Computed values

Calculations on the (100) surface of In4Se3S2 [C2/m] with r²SCAN+rVV10 yield a work function of 4.97 eV.
With r2SCAN, we obtain for the (120) surface plane of orthorhombic rhodium germanide Rh5Ge3 [Pbam, no. 55] a work function of 4.67 eV.
With r2SCAN, we obtain for the (100) surface plane of monoclinic NiGeP [P2_1/c, no. 14] (without spin polarization) a work function of 4.54 eV.
Calculations on the (10-13) surface of Hf3C2N [P-3m1] with r²SCAN+rVV10 yield a work function of 3.50 eV.
With r2SCAN, we obtain for the (11-2) surface plane of monoclinic Fe7Ga3 intermetallic [C2/m, no. 12] a work function of 4.67 eV.
Calculations on the (102) surface of HgPb3 [P4/mmm] with r2SCAN yield a work function of 3.90 eV.
Calculations on the (20-21) surface plane of D019 ZrNi3 (without spin polarization) with PBEsol yield a work function of 4.41 eV.
With r2SCAN, we obtain for the (110) surface plane of tetragonal ScPtCu2 intermetallic [I4/mmm, no. 139] a work function of 4.10 eV.
Calculations on the (110) surface plane of orthorhombic hafnium chromium silicide HfCrSi [Pnma, no. 62] with r2SCAN yield a work function of 4.03 eV.
Calculations on the (211) surface plane of tetragonal Co5Pt4 intermetallic [I4/mmm, no. 139] with r2SCAN yield a work function of 4.80 eV.
Calculations on the (0001) surface plane of hexagonal Hf5Si3N [P6_3/mcm, no. 193] with PBEsol yield a work function of 3.49 eV.
With r2SCAN, we obtain for the (110) surface plane of tetragonal hafnium tantalum germanide Hf5TaGe4 [P4/m, no. 83] a work function of 4.29 eV.